First-principles data

| crystal | space group | method | bulk modulus [GPa] |
|---|---|---|---|
| B2 HfRu | Pm-3m, no. 221 | GGA-PBE | 199 |